When the (11-20) surface of InCrO2 in R-3m (4.5 Å film) is calculated with SevenNet-l3i5 (machine-learned potential), the specific surface energy is 1.2 J/m². We ran DFT-HSE06 on a (010)-oriented surface of ScBi3O6 in P2_1/c (12.3 Å film) and found that its specific surface energy is 0.4 J/m². When a (11-20)-oriented surface of CoCuSnBi in P3m1 (4.1 Å film) is calculated with DFT-PBEsol, the specific surface energy is 0.9 J/m². We ran MEAM (force field) on the (101) surface of Co4Pt3 in I4/mmm (7.9 Å film) and found that its specific surface energy is 2.6 J/m². We ran BLYP on the (110) surface of Hf2VPt in P4/mmm (4.6 Å film) (remark: doubtful: it includes the strain energy of another functional's geometry) and found that its specific surface energy is 1.4 J/m². We ran DFT-r2SCAN on a (010)-oriented surface of ZrNiGe in Pnma (3.9 Å film) and found that its specific surface energy is 2.0 J/m². We ran DFT-r2SCAN on a (001)-oriented surface of indium(I) selenide in Cmcm (12.0 Å film) and found that its specific surface energy is 0.2 J/m². We ran HSEsol on a (010)-oriented surface of Cs2Zn2STe2 in C2/m (11.0 Å film) (remark: doubtful: it includes the strain energy of another functional's geometry) and found that its specific surface energy is 0.3 J/m². When the (100) surface of La2Ni2Au in Cmmm (7.8 Å film) is calculated with DFT-PBEsol, the specific surface energy is 1.3 J/m². When a (11-20)-oriented surface of GeSi3C in R-3m (5.4 Å film) is calculated with DFT-r2SCAN, the specific surface energy is 1.1 J/m². When a (101)-oriented surface of Ti5Rh4Pt in P4/mmm (5.7 Å film) is calculated with DFT-HSE06 (remark: doubtful: it includes the strain energy of another functional's geometry), the specific surface energy is 2.3 J/m². We ran MACE-MPA-0 (machine-learned potential) on the (100) surface of Ti2Ni2CuAl5 in P4/mbm (4.3 Å film) and found that its specific surface energy is 1.7 J/m². We ran DFT-HSE06 on a (001)-oriented surface of NiCu3 in Pmmn (17.2 Å film) (remark: doubtful: it includes the strain energy of another functional's geometry) and found that its specific surface energy is 1.4 J/m². When a (010)-oriented surface of Bi3AsSe3 in P2_1/m (8.4 Å film) is calculated with DFT (LDA) (remark: doubtful: it includes the strain energy of another functional's geometry), the specific surface energy is 0.5 J/m². We ran rMS-RPBEl on a (100)-oriented surface of NaAuSe2 in P2_1/c (13.6 Å film) (remark: doubtful: it includes the strain energy of another functional's geometry) and found that its specific surface energy is 0.2 J/m². We ran DFT-PBEsol on a (11-20)-oriented surface of InSbO3 in R3m (5.9 Å film) (remark: doubtful: the cells may differ in a second way, such as a distortion that only some of them made, so their differences needn't come from the stated change) and found that its specific surface energy is 0.8 J/m².